{"compound": "Cu2GePd", "space_group": "I-4m2, tetragonal", "method": "DFT (r2SCAN)", "lightness (L*)": 79, "CIELAB red-green coordinate a*": 3, "b*": 3, "colour coordinate C* (CIELAB)": 4}
{"compound": "In6Pd5Pt", "space_group": "Cmmm, orthorhombic", "method": "DFT (r2SCAN)", "lightness (L*)": 72, "CIELAB red-green coordinate a*": 2, "b*": 1, "colour coordinate C* (CIELAB)": 2}